## Y3PSb2 [I4/mmm], (100) surface, 4.2 Å film
PBEsol results
E_vac − E_CBM: 3.73 eV